First-principles data

GAM predicts that Ir1 Na1 S2 (P-3m1) has a softest optical mode frequency at q = 0 (negative if unstable) of 98.02 cm^-1, an orientationally averaged electronic relative permittivity ε_r,∞ of 8.838 and a n_∞ (orientational average) of 2.973.
r2SCAN meta-GGA gives B7 N1 Sb6 (R3) a softest optical mode frequency at q = 0 (negative if unstable) of 129.7 cm^-1, an orientationally averaged electronic relative permittivity ε_r,∞ of 11.82 and a n_∞ (orientational average) of 3.438.
DFT (PBEsol) gives chalcopyrite CuAlTe2 a softest optical mode frequency at q = 0 (negative if unstable) of 56.98 cm^-1, an isotropic average of the lattice thermal conductivity tensor at 300 K of 12.29 W/(m K), a phonon thermal conductivity perpendicular to the c-axis at 300 K of 12.44 W/(m K), a phonon thermal conductivity along the c-axis at 300 K of 12.00 W/(m K) and a mean κ_lat of the monoisotopic crystal at T = 300 K of 12.60 W/(m K). When it is measured, the thermal conductivity is 0.0325 W/(cm K) (chalcopyrite) and the thermal conductivity is 0.032 W/(cm K) (chalcopyrite).
HSE06 hybrid DFT predicts that C5 Nb1 Si4 (I-4) has a softest optical mode frequency at q = 0 (negative if unstable) of 89.49 cm^-1.
PET-OMat-S (machine-learned potential) predicts that Co1 Mo1 Ru4 (R3) (+1.6% biaxial (0001) strain at constant perpendicular cell length) has a softest optical mode frequency at q = 0 (negative if unstable) of 138.3 cm^-1.
PET-OMAD-S (machine-learned potential) gives Ga1 Ru1 Sr2 (R3m) (at 4.5 gigapascals) a softest optical mode frequency at q = 0 (negative if unstable) of 94.55 cm^-1.
SevenNet-l3i5 (machine-learned potential) gives Al1 Ga2 Zr1 (P4/mmm) a softest optical mode frequency at q = 0 (negative if unstable) of 82.68 cm^-1.
PET-OMat-S (machine-learned potential) gives ZrAgAu (I4mm) (on the lattice of TiAgAu) a softest optical mode frequency at q = 0 (negative if unstable) of 143.2 cm^-1.